Calculated properties

Q: What does PET-OMAD-S (machine-learned potential) give for Cu2Sn3 (P-3m1)?
A: The volume is 20.7 Å³/atom.